DFT results

| Formula | Space group | Case | Method | Remark | Result |
|---|---|---|---|---|---|
| Ba3ScFe2O9 | P-3m1, No. 164 | neutral Ba vacancy (site 1 of 2), 30-atom cell | DFT (r2SCAN) | - | average outward relaxation of the first-neighbor shell around the defect 0.012 Å; largest displacement of a host atom 0.207 Å |
| Pt11Al5 | P2/m, No. 10 | neutral Al vacancy (next to 2 Al and 10 Pt), 32-atom cell, Pt-rich | mBEEF | doubtful: it includes the strain energy of another functional's geometry | formation energy E_f 0.69 eV |